Calculated properties

compound	space group	system	theory	remark	result
Y2Ni3ZnGe4	P-4m2	P = 8 GPa	HSE06	-	density of states within about 0.2 eV of the Fermi level 0.251 states/eV per atom
ZrNb3Si2	Fmm2	-	MACE-MPA-0 (machine-learned potential)	without LO-TO splitting	highest zone-center phonon frequency 310 cm-1
Cu2Zn2F7	C2/m	-	SevenNet-l3i5 (machine-learned potential)	-	formation energy -1.83 eV/atom
NaGaTe2	P-4m2	ε_biax = +1% in the (001) plane	PBE0	-	calculated smallest direct gap 1.814 eV; median energy of the optical transitions 5.909 eV
Y3AlO6	R3	at 3 GPa	WC	-	calculated smallest direct gap 4.673 eV
Sc2PbZrO6	R3	-	G0W0+BSE	-	reflectance at 589 nm 16.62 %; refractive index at 589 nm 2.377
La8Sb3As2S3	C2/m	+1% strain along the [001] axis, no transverse cell relaxation	HSE06	-	calculated band gap 0.00 eV
LiAg2TlSe2	P-3m1	-	HSE06	-	calculated smallest direct gap 0.837 eV; hole mass (harmonic mean over directions) 0.360 m_e
Fe5Pt4Ni	Pmmm	-	v2-sregTM	-	net magnetic moment 1.65 μB/atom
Mn2Zr2CSi2	I4/mmm	-	LDA+SOC	-	net magnetic moment 0.23 μB/atom
Al8GaSi	P1	-	PBEsol	-	density 3.259 g/cm³; mean distance to the nearest neighbour 2.786 Å; lattice constant a 4.900 Å; lattice constant b 4.906 Å; lattice constant c 7.458 Å; mean distance from the Al site to its first shell of neighbours 2.878 Å
C8H18N2O4	C2/m	at 2 GPa	vdW-DF	-	mean electron effective mass 2.66 m_e
PtB2SiO6	R-3	-	BLYP	doubtful: it includes the strain energy of another functional's geometry	formation energy -1.78 eV/atom
SrEuPd4Sn4	P4mm	-	PBEsol	-	density 8.464 g/cm³; mean distance to the nearest neighbour 2.801 Å; lattice constant a 4.582 Å; lattice constant c 10.65 Å; mean distance from the Pd site to its first shell of neighbours 2.658 Å
V3Ta4	R-3	-	r2SCAN	-	density 12.90 g/cm³; mean distance to the nearest neighbour 2.712 Å; lattice constant a 11.92 Å; lattice constant c 5.504 Å; mean distance from the Ta site to its 8 nearest neighbours 2.762 Å
AlSiO3	P-31m	ε_biax = +1.5% in the (0001) plane	QSGW	-	calculated band gap 8.98 eV